Compound; Symmetry; Case; Functional; C_Q(¹⁴N) [MHz]; Atomic spin population (Voronoi partitioning) [electrons]
β-Si3N4; P63/m; C on Si's site next to a vacancy of N, charge -2, spin 1/2, on the N site with 3 Si at a mean 1.74 Å, about C1 symmetry, nucleus: N with 1 C at 1.47 Å and 2 Si at 1.74 to 1.76 Å, 1.47 Å from the atom with the most spin; r2SCAN on HSE06 geometries; -3.15; 0.054